Calculated properties

According to r2SCAN+rVV10, a free-standing (001) film of 8 cation layers cut from polar orthorhombic (Pca21) ZrO2 (polar axis c, with 2 × (O replaced by 2 F) on each face per 27 Å² cell, faces named by its polarization as cut) (remark: not checked against measurements; the film left that phase as it relaxed, and what it became depends on the search) has a deviation of the cation interplanar spacing d_7,8 from its bulk value (planes indexed from the surface with positive polarization charge) of 11.0 %.